First-principles data

With r²SCAN, we obtain for the point defect O_{B} in orthorhombic FeNiB [Pnma] (site fraction 1/8) a density of states within about 0.4 eV of the Fermi energy of 0.479 states/eV per atom, a spin polarization near the Fermi level of -37.83 %, a net magnetic moment of the simulation cell (spin only) of 23.87 μ_B and a largest single-site spin moment (m_max) of 2.859 μ_B.

With HSE, we obtain for the (010) surface plane of orthorhombic FrAgS [Cmcm] (13.7 Å thick) an E_vac − E_CBM of 1.89 eV.

Calculations on tetragonal Cu4MnTe4 [I-42m] with GGA-PBEsol yield a total magnetic moment per atom of 0.35 μ_B/atom.

With HSE, we obtain for the (110) surface of Pb3Sn2S3Se2 [I4mm] (8.9 Å film) a mean NN distance of 2.746 Å, a film thickness (nucleus to nucleus) of 5.994 Å and a shortest interatomic distance of 2.555 Å.